| Crystal | Functional | Remark | Result |
|---|---|---|---|
| SiN(CH₃)₂ on W(110) | optB88-vdW//rev-vdW-DF2 | the same calculation in rev-vdW-DF2 missed its lab check | energy of formation from CH₄(g), NH₃(g), SiH₄(g) and H₂(g) -0.39 eV |
| CH₃CH₂CH₂C* → CH₂CH₂CH₂C* + H* on Ir(211) | harmonic transition-state theory on r2SCAN+rVV10//rev-vdW-DF2 | the same calculation in rev-vdW-DF2 missed its lab check on barriers | log10(kf/s⁻¹) at 200 °C 10.9; log10(kf/s⁻¹) at 300 °C 11.1; log10(kf/s⁻¹) at 400 °C 11.3; 300 °C reverse rate constant per site at unit coverages, log10(k/s⁻¹) 3.5 |